Calculated properties

At the HSE06 level, CoCaCr4O8 (No. 216) (remark: not the ground state) shows a maximum site-projected spin moment of 2.918 Bohr magnetons.